Simulation summary

rev-vdW-DF2//r2SCAN+rVV10 gives the reaction SiMe3(NMe2) → SiMe3* + NMe2* (opening one of the surface's Si-O bonds; SiMe3(NMe2) = (dimethylamino)trimethylsilane) on dried amorphous SiO2, with strained, exposed Si and 1.4 free OH per nm² (1.45 nm² cell) (remark: r2SCAN+rVV10 missed its lab check on barriers; a lower path may exist; an unconfirmed saddle; one patch of a glass that a learned potential made; the slab has a lower form) an activation barrier (from the adsorbed state) of 0.95 eV and a transition-state energy (relative to the separated reactants) of -0.76 eV.
RPBE//rev-vdW-DF2 gives the reaction Ni(EtCp)2* → Ni(cyclo[C(CHCH3)CHCHCHCH])(EtCp)* + H* on Ni(111) (remark: the reactant is unbound in this method, so this means little) an activation barrier from the adsorbed reactant of 0.79 eV.
scalar-relativistic PBE0 gives an isolated neutral Al–Re atom pair (lowest electronic state found, relative to the separate atoms) (remark: not checked against measurements) an interaction energy (0.25 Å apart) of 9168.5 eV, an interaction energy (0.3 Å apart) of 5829.2 eV, an interaction energy (0.35 Å apart) of 3900.6 eV, an interaction energy (0.4 Å apart) of 2715.6 eV, an interaction energy (0.45 Å apart) of 1938.6 eV and an interaction energy (0.5 Å apart) of 1402.2 eV.
r2SCAN-D4//ωB97X-D3(BJ) gives the gas-phase ligand exchange Ir(acac)(CO)2 + SiCl4 → IrCl(CO)2 + SiCl3OC(CH3)(CHC(CH3)(O)) (acac: acetylacetonate) (remark: not checked against measurements) a transition-state enthalpy at 298 K (relative to the separated reactants, singlet path, step 2 of 2) of 55.9 kJ/mol.
HSE06 ΔSCF on r2SCAN geometries gives a Zn atom (neighbours O at 1.85, 1.89 and 1.90 Å; nearest metal Ga at 2.88 Å; 2.46 Å from the defect) at an O vacancy (charge +2; the missing O was bonded to 1 In, 1 Ga and 1 Zn; nearest metals In at 2.4 Å, Zn at 2.5 Å, Ga at 3.0 Å, Ga at 3.4 Å and Zn at 3.8 Å) in amorphous InGaZnO4 of low density (4.75 g/cm³) (remark: not checked against measurements; a learned potential made the glass; includes a lasting rearrangement of the glass; without the cell's charged background, about 0.2 eV higher per unit of positive charge) a core-level Zn 2p binding-energy shift (relative to its element's mean in the defect-free film) of -0.04 eV.
PBEsol + Kubo-Greenwood gives N atoms randomly occupying interstitial sites in Al3Sc (Pm-3m) (5.8 per 100 lattice sites, atoms at rest, averaged over directions) (remark: not checked against measurements) a residual resistivity of 73.4 μΩ cm and a residual resistivity per defect concentration of 13 μΩ cm per % of sites.
transition-state theory on HSE06-D3(BJ)//r2SCAN+rVV10 predicts that the reaction Br* + H* → HBr(g) (recombinative desorption) at the two atoms of one dimer (Ge-Br and Ge-H) on otherwise Cl-covered Si(001)-2×1 (2.36 nm² cell) (remark: r2SCAN+rVV10 missed its lab check on barriers; the products lie above the transition state) has a log10 of the rate constant of crossing the barrier in s⁻¹ (400 °C) of 0.5, a log10 of the rate constant of crossing the barrier in s⁻¹ (600 °C) of 3.4, a log10 of the rate constant of crossing the barrier in s⁻¹ (800 °C) of 5.3 and a log10 of the rate constant of crossing the barrier in s⁻¹ (1000 °C) of 6.6.
ωB97M-V//ωB97X-D3(BJ) predicts that the gas-phase reaction SiH2FCl⁻ → SiH2Cl⁻ + F (remark: not checked against measurements; the ion is at best metastable) has a dissociation energy at 0 K of 4.47 eV.
DLPNO-CCSD(T)/CBS//B3LYP-D4 plus ωB97M-V/SMD solvation gives the aqueous cleavage of the Si-Si bond of Si(SiH3)(OH)2-SiH3 (a cluster model of silicon) by HF2⁻ (3 further explicit waters, etchant at 1 mol/L, associative path) (remark: this method missed its lab check) a Gibbs energy barrier at 25 °C (largest rise from the reactants or any minimum reached first) of 56.9 kJ/mol and a log10 of the Eyring rate per bond in s⁻¹ (25 °C, 1 mol/L of etchant) of 2.8.
r2SCAN with semicore states predicts that an O atom (bonded to 1 In and 3 Zn at 1.99 to 2.12 Å) in amorphous In-Zn mixed oxide with a molar In-to-Zn ratio of 1:5 (defect-free, quenched sample 1) (remark: such values missed their lab check; a learned potential made the glass) has a quadrupole coupling C_Q of ¹⁷O of -3.65 MHz.
RPBE on rescaled rev-vdW-DF2 geometries predicts that Ti in place of one Si atom 4.4 Å below the Co/Si-terminated CoSi(100) surface (remark: the same calculation in rev-vdW-DF2 missed its lab check on pure metals; the clean slab may be magnetic) has a substitution energy (Ti taken from solid Ti, Si returned to solid Si) of 0.21 eV.
transition-state theory on RPBE with r2SCAN+rVV10's prefactor predicts that a single Ir adatom at an Si-substituted B-type step of Ir(111), with every second edge atom replaced by Si (remark: the same calculation in r2SCAN+rVV10 missed its lab check on barriers; the adatom is metastable, as it's lower once it enters or rearranges the surface; the added element's arrangement is assumed) has a rate per path of hopping on the terrace (25 °C) of 820000 s⁻¹, a rate per path of hopping on the terrace (100 °C) of 1.7e+07 s⁻¹, a rate per path of hopping on the terrace (250 °C) of 5.3e+08 s⁻¹ and a rate per path of hopping on the terrace (400 °C) of 3.6e+09 s⁻¹.
r2SCAN+rVV10 on rev-vdW-DF2 geometries gives Ga single atom + V_S(top) + V_S(bottom), same column, in free-standing 1H-NbS2 monolayer (remark: this method missed its lab check; noisy, as this method makes the sheet falsely magnetic) a binding energy (at its deepest site, against the free atom, positive if bound) of 3.28 eV, an energy relative to the free atom (at the transition state for passing through) of -1.84 eV, an energy relative to an adatom on the pristine sheet (at its deepest site) of -0.06 eV and an energy relative to an adatom on the pristine sheet (at the transition state for passing through) of 1.38 eV.
GGA-PBEsol gives diffusion of the Al vacancy along the coincidence interface of RuAl(110) with Ti(0001) (matched at 10:18 surface cells, rotated by 5.3°, Ti strained by -2.2% and -4.2%) (remark: the same calculation in r2SCAN missed its lab check; an idealized interface; metastable, as the host can rebuild around the defect; not relaxed in its magnetic state) a segregation energy from the same defect in bulk RuAl (negative if bound) of -0.85 eV.
r2SCAN meta-GGA gives an O atom (bonded to 3 Ga; 2.92 Å from the defect) at interstitial H (charge -1; as a hydroxyl; nearest metals Ga at 2.4 Å, Ga at 2.4 Å, Ga at 2.5 Å, Ga at 2.5 Å and Ga at 2.6 Å) in amorphous Ga-Zn mixed oxide with a molar Ga-to-Zn ratio of 2:1 (remark: not checked against measurements; a learned potential made the glass; metals trap two of the electrons, and in HSE06 such forms are almost never as stable as charge +1; without the cell's charged background, about 0.2 eV higher per unit of positive charge; with the core hole its sign may differ) an initial-state O 1s binding-energy shift (relative to its element's mean in the defect-free film) of 0.10 eV and an initial-state O 1s binding-energy shift (relative to the same atom without the defect) of 0.17 eV.
ωB97M-V//r2SCAN+rVV10 gives the reaction O-H* + WOCl4 → O-WOCl3* + HCl on OH-terminated amorphous Al2O3 (7.2 OH nm⁻²) (1.11 nm² cell) (remark: r2SCAN+rVV10 missed its lab check on barriers; a higher saddle may lie on the way; one patch of a glass that a learned potential made; other bonds change too; the slab has a lower form) a transition-state energy (relative to the separated reactants) of -1.36 eV.
GGA-PBEsol predicts that v_Au-mediated Pd_Au diffusion in fcc Au (path: the lowest for long-range travel) (remark: a rival form or path lies close; this method missed its lab check) has a migration barrier at a hydrostatic volume change of -1.5% of 1.145 eV, a migration barrier at a hydrostatic volume change of +1.5% of 1.045 eV, a migration barrier at -2% biaxial strain in the (111) plane in the most favourable orientation of 1.121 eV, a migration barrier at +2% biaxial strain in the (111) plane in the most favourable orientation of 1.061 eV, a migration barrier at -1% strain under uniaxial stress along [100] in the most favourable orientation of 1.070 eV and a migration barrier at +1% strain under uniaxial stress along [100] in the most favourable orientation of 1.035 eV.
DFT-LDA predicts that wz-GaN with a cation-site Sc concentration of 33.3% ((0001) film at 0% biaxial strain, one quasi-random Ga32Sc16N48 cell, uniform polarization reversal through the layered hexagonal structure) (remark: the same calculation in r2SCAN+rVV10 missed its lab check; real films switch at far lower fields) has an intrinsic coercive field from the path's steepest slope (forward) of 25.0 MV/cm and an intrinsic coercive field from the path's steepest slope (backward) of 25.0 MV/cm.
transition-state theory on rev-vdW-DF2//r2SCAN+rVV10 gives the reaction Hf(OtBu)4 → C16H35HfO4* + H* (by C-H scission; Hf(OtBu)4 = tetrakis(tert-butoxo)hafnium) at a full inhibitor layer of (dimethylamino)trimethylsilane (bound by SiMe3(NMe2) → SiC5H14N* + ½ H2; 1.9 per nm²), less one molecule per cell, on pristine Ru(0001) (1.57 nm² cell, gas at 10 Pa) (remark: not checked against measurements; an unconfirmed saddle; the inhibitors move aside, over an unknown barrier; with estimated vibrations) a Arrhenius activation energy of the reaction from the adsorbed state (250 °C) of 0.38 eV, a log10 of the rate constant of the reaction from the adsorbed state in s⁻¹ (250 °C) of 7.7, a log10 of the reverse rate constant in s⁻¹ (250 °C) of 5.9 and a log10 of the reaction probability per collision (250 °C) of -4.9.
r2SCAN-D4//ωB97X-D3(BJ) predicts that the gas-phase dissociation Mn(iPr-amd) → Mn + iPr-amd (iPr-amd: N,N'-diisopropylacetamidinato) (remark: not checked against measurements) has a bond dissociation energy at 0 K of 3.15 eV.
r2SCAN meta-GGA predicts that oxygen interstitial (O_i) in a-In-Ga-Zn-O with In:Ga:Zn = 2:1:3 (at a site where it rests at charge 0 as a peroxide ion, with O bonded to In at 2.09 Å, In at 2.19 Å, and O bonded to In at 2.20 Å, Zn at 2.24 Å) (remark: a learned potential made the glass; not checked against measurements, and a related check on crystals missed; one site in one model) has a transition level above valence band (0/-2) of 0.29 eV.
PBEsol + Landauer transport predicts that Ru at the Σ5 (310)[001] symmetric tilt grain boundary in fcc Cu (substituting for Cu, 4.95 solute atoms per nm²) (remark: the same calculation in r2SCAN missed its lab check on pure metals' clean boundaries; what a magnetic solute adds depends strongly on the functional; the functionals differ on the solute's moment; may not be converged; its magnetic state is unsure) has a specific resistance added to the clean boundary's of 0.475 fΩ m², a specific resistance of 0.627 fΩ m², a mean electron reflection probability of 41.8 % and a Landauer conductance per area of 0.6672 ×10¹⁵ S/m².
harmonic transition-state theory on rev-vdW-DF2 predicts that the surface reaction (CH3)2NNH2(ads) + O(ads) → CH3N(CH2)NH2(ads) + OH(ads) on W(110) (remark: this method missed its lab check on barriers) has a log10 of the forward rate constant in s⁻¹ (200 °C, per site at unit coverages) of -1.2, a log10 of the forward rate constant in s⁻¹ (300 °C, per site at unit coverages) of 1.2, a log10 of the forward rate constant in s⁻¹ (400 °C, per site at unit coverages) of 2.8 and a log10 of the backward rate constant in s⁻¹ (300 °C, per site at unit coverages) of 4.8.
r2SCAN meta-GGA gives boron interstitial at the Lomer edge dislocation in Si (Fd-3m) (Burgers vector 1/2⟨110⟩, line along ⟨110⟩, glide plane (001), core structure: 5/7 ring, one defect per 15.4 Å of line) (remark: not checked against measurements; the crystal between the cell's cores is strongly sheared) a transition level above the bulk valence band (0/-1, at the core) of 0.26 eV and a transition level above the bulk valence band (+1/-1, in the bulk) of 0.64 eV.
rev-vdW-DF2 predicts that the reaction Cu(P(CH3)3)(Cp)* → Cu(cyclo[CCHCHCHCH])(P(CH3)3)* + H* on Al-terminated θ-CuAl2(001) (remark: this method missed its lab check) has an activation barrier from the adsorbed reactant of 1.05 eV and an energy of the transition state relative to the gas-phase reactant of -0.72 eV.
CCSD(T)//ωB97X-D3(BJ) predicts that the reaction GeH3(NH2)(g) + e⁻ → GeH2(NH2)(g) + H⁻(g) (remark: not checked against measurements) has a thermochemical threshold energy at 0 K of 2.76 eV.
r2SCAN+rVV10 predicts that single Mo atom on freestanding 1H-WSe2 monolayer with one Se vacancy in the top Se layer (where it lands from above, in a periodic sheet of 80 atoms) has a highest filled level relative to the vacuum (on the atom's side) of -4.77 eV and a lowest empty level relative to the vacuum (on the atom's side) of -4.15 eV.
ωB97X-D3(BJ) gives gaseous MoOCl2⁻ (doublet, anion of: dichlorooxomolybdenum) a zero-point energy of 0.135 eV.
GGA-PBEsol predicts that the (311) twin boundary in rutile SnO2 (remark: not checked against measurements) has a grain boundary energy of 0.924 J/m².
HSE06 on r2SCAN geometries predicts that an O atom (bonded to 1 In, 1 Ga and 1 Zn; 2.86 Å from the defect) at an O vacancy holding one H (charge +1; as H on metal; the missing O was bonded to 1 In, 1 Ga and 2 Zn; nearest metals Zn at 2.0 Å, Zn at 2.0 Å, In at 2.5 Å, Ga at 2.9 Å and Ga at 3.2 Å) in amorphous In-Ga-Zn oxide (In:Ga:Zn = 3:1:2) (remark: such values missed their lab check; a learned potential made the glass) has a quadrupole coupling C_Q of ¹⁷O of 5.41 MHz.
r2SCAN meta-GGA predicts that an O atom (bonded to 3 In; 2.44 Å from the defect) at an O vacancy holding one H (charge +1; as H on metal; the missing O was bonded to 4 In; nearest metals In at 2.2 Å, In at 2.2 Å, In at 2.4 Å, In at 2.6 Å and In at 3.6 Å) in In2O3 in the amorphous phase (remark: such values missed their lab check; a learned potential made the glass; includes a lasting rearrangement of the glass) has a quadrupole coupling C_Q of ¹⁷O of 6.11 MHz and a field-gradient asymmetry η of 0.22.
a collision-limit estimate on CCSD(T)//PBE0-D3(BJ) gives the gas-phase reaction InH2(OMe) → InH(OMe) + H (remark: not checked against measurements) a log10 of an upper bound on the high-pressure rate constant in s⁻¹ (200 °C) of -15.2, a log10 of an upper bound on the high-pressure rate constant in s⁻¹ (300 °C) of -9.6 and a log10 of an upper bound on the high-pressure rate constant in s⁻¹ (400 °C) of -5.6.